First-principles data

According to GGA-PBEsol, layered hexagonal MgMoN₂ (+2% [0001] uniaxial strain, lateral dimensions fixed) has a computed direct band gap of 1.719 eV.